When a neutral O vacancy (site 4 of 4) in LiNiP2O7 in C2 (33-atom cell) is calculated with DFT (r2SCAN), the average outward relaxation of the first-neighbor shell around the defect is 0.879 Å and the largest atomic shift in the host crystal is 0.917 Å. When neutral Sc_Mg in rhombohedral MgScGaO4 in R3m, rhombohedral (28-atom supercell) is calculated with DFT (r2SCAN), the average outward relaxation of the first-neighbor shell around the defect is 0.009 Å and the largest atomic shift in the host crystal is 0.075 Å. We ran DFT-PBE on neutral Vac_O (site 5 of 5) in orthorhombic TiWO5 in Pmc21, orthorhombic (28-atom supercell) and found that its average outward relaxation of the first-neighbor shell around the defect is 0.473 Å and its largest atomic shift in the host crystal is 0.710 Å. When neutral Vac_In (site 1 of 3) in trigonal ordered In0.75Ga0.25N in P3m1, trigonal (32-atom supercell) is calculated with DFT-PBEsol, the average outward relaxation of the first-neighbor shell around the defect is 0.181 Å and the largest atomic shift in the host crystal is 0.283 Å. When neutral Vac_C (site 1 of 3) in trigonal GeSi3C3Sn in P3m1, trigonal (32-atom supercell) is calculated with DFT (LDA), the average outward relaxation of the first-neighbor shell around the defect is -0.213 Å and the largest atomic shift in the host crystal is 0.948 Å. We ran DFT (r2SCAN) on a neutral In vacancy in Sc2InAlO6 in R3 (40-atom cell) and found that its average outward relaxation of the first-neighbor shell around the defect is 0.153 Å and its largest atomic shift in the host crystal is 0.325 Å. We ran DFT (r2SCAN) on neutral Vac_Th (site 1 of 2) in trigonal HfTh3Pd12 in P-3m1, trigonal (32-atom supercell) and found that its average outward relaxation of the first-neighbor shell around the defect is -0.066 Å and its largest atomic shift in the host crystal is 0.255 Å. We ran DFT-PBE on neutral Vac_Nb in orthorhombic TiNb in Cmmm, orthorhombic (32-atom supercell) and found that its average outward relaxation of the first-neighbor shell around the defect is -0.184 Å and its largest atomic shift in the host crystal is 0.211 Å. We ran DFT-PBEsol on neutral Vac_Si (8-fold site) in C49-TiSi2 (30-atom supercell) and found that its average outward relaxation of the first-neighbor shell around the defect is -0.032 Å and its largest atomic shift in the host crystal is 0.122 Å. When a neutral Zn-on-Cd antisite in Mg4CdZnO6 in P-3m1 (48-atom cell) is calculated with DFT-PBEsol, the average outward relaxation of the first-neighbor shell around the defect is -0.101 Å and the largest atomic shift in the host crystal is 0.102 Å. When a neutral Mo vacancy in A15 Mo3Si in Pm-3n (32-atom cell) is calculated with DFT (LDA), the average outward relaxation of the first-neighbor shell around the defect is -0.041 Å and the largest atomic shift in the host crystal is 0.139 Å. When neutral Vac_In (4-fold site) in monoclinic BaSrIn2O5 in Cc, monoclinic (36-atom supercell) is calculated with DFT-PBE, the average outward relaxation of the first-neighbor shell around the defect is 0.531 Å and the largest atomic shift in the host crystal is 1.288 Å.